bare Ru(0001), reaction Ru(C6H6)(chd) → C12H13Ru* + H* (by C-H scission; Ru(C6H6)(chd) = (benzene)(1,3-cyclohexadiene)ruthenium) at a full inhibitor layer of acetylacetone (enol) (bound by Hacac → C5H7O2* + ½ H2; 2.5 per nm²), less one molecule per cell,, 1.57 nm² cell by r²SCAN+rVV10 (remark: not checked against measurements; a spectator ligand has slipped on or left its metal) => apparent barrier (transition state vs. separated reactants) 0.09 eV, activation barrier relative to the adsorbed state 1.08 eV, change in transition-state energy due to the inhibitor (inhibited − uninhibited, most favorable site on each) 3.22 eV, final-state energy with products adsorbed, relative to reactants at infinite separation -0.53 eV
TiN (100), bare, reaction Mo(MeCp)(CO)2(NO) → Mo(MeCp)(CO)2(NO)* (between the inhibitors; Mo(MeCp)(CO)2(NO) = dicarbonyl(methylcyclopentadienyl)(nitrosyl)molybdenum) at a full inhibitor layer of bis(dimethylamino)dimethylsilane (bound by SiMe2(NMe2)2 → SiC4H12N* + C2H6N*; 1.1 per nm²), in-plane cell area 1.78 nm² by r²SCAN+rVV10 (remark: not checked against measurements; its electronic state is in doubt; the top may be a constrained point on the way into the layer) => apparent barrier (transition state vs. separated reactants) -0.46 eV, activation barrier relative to the adsorbed state 1.03 eV
amorphous Al2O3 with 7.2 OH per nm², reaction O-H* + Hf(MeCp)2Me(OMe) → O-Hf(MeCp)2(OMe)* + CH4 (Hf(MeCp)2Me(OMe) = methoxo(methyl)bis(methylcyclopentadienyl)hafnium), 2.22 nm² cell by rev-vdW-DF2//r²SCAN+rVV10 (remark: r2SCAN+rVV10 missed its lab check on barriers; one patch of a glass that a learned potential made; the slab has a lower form) => apparent barrier (transition state vs. separated reactants) -0.55 eV
amorphous Si3N4 with 4.3×10¹⁴ cm⁻² NH2 and 4.3×10¹⁴ cm⁻² NH, reaction [C4H7O2]* + HfCl4 → Cl* + [C4H7O2]HfCl3 at a full inhibitor layer of butanoic acid (bound by nPrCOOH + NH2* → C4H7O2* + NH3; 4.3 per nm²), less one molecule per cell,, in-plane cell area 1.16 nm² by HSE06-D3(BJ)//r²SCAN+rVV10 (remark: not checked against measurements; an unconfirmed saddle; its edge-sharing tetrahedra may be unusually reactive; one patch of a glass that a learned potential made; the slab has a lower form) => apparent barrier (transition state vs. separated reactants) 0.38 eV, activation barrier relative to the adsorbed state 1.98 eV
bare W(110), reaction HfCl4 → HfCl3* + Cl* at a full inhibitor layer of benzotriazole (bound by benzotriazole → C6H5N3*; 2.0 per nm²), 1.48 nm² cell by rev-vdW-DF2//r²SCAN+rVV10 (remark: not checked against measurements) => apparent barrier (transition state vs. separated reactants) -0.89 eV, activation barrier relative to the adsorbed state 0.27 eV, change in transition-state energy due to the inhibitor (inhibited − uninhibited, most favorable site on each) 1.73 eV, final-state energy with products adsorbed, relative to reactants at infinite separation -1.69 eV
bare Mo(110), reaction MoO2Cl2 → MoO2Cl2* (between the inhibitors) at a full inhibitor layer of butanal (bound by butanal → C4H7O* + ½ H2; 5.9 per nm²), 1.54 nm² cell by r²SCAN+rVV10 (remark: not checked against measurements; the top may be a constrained point on the way into the layer) => apparent barrier (transition state vs. separated reactants) 0.47 eV
amorphous SiO2 with 4.1 OH/nm², reaction O-H* + Hf(NO3)4 → O-Hf(NO3)3* + HNO3 at a full inhibitor layer of (dimethylamino)trimethylsilane (bound by SiMe3(NMe2) + H* → SiC3H9* + C2H7N; 2.8 per nm²), in-plane cell area 1.45 nm² by ωB97M-V//r²SCAN+rVV10 (remark: not checked against measurements; one patch of a glass that a learned potential made; the slab has a lower form) => apparent barrier (transition state vs. separated reactants) 1.32 eV, activation barrier relative to the adsorbed state 2.11 eV, change in transition-state energy due to the inhibitor (inhibited − uninhibited, most favorable site on each) 1.87 eV, final-state energy with products adsorbed, relative to reactants at infinite separation 1.04 eV, reaction energy from the separated reactants to the separated products 1.22 eV
amorphous HfO2 with 6.7 OH/nm², reaction O-H* + MoCl5 → O-MoCl4* + HCl at a full inhibitor layer of 3-hexyne (bound by hexyne + H* → C6H11*; 2.5 per nm²), less one molecule per cell,, in-plane cell area 1.19 nm² by r²SCAN+rVV10 (remark: not checked against measurements; from a constrained structure, not a true saddle; one patch of a glass that a learned potential made; the true top may be higher) => apparent barrier (transition state vs. separated reactants) -1.41 eV, activation barrier relative to the adsorbed state 0.36 eV, change in transition-state energy due to the inhibitor (inhibited − uninhibited, most favorable site on each) 0.54 eV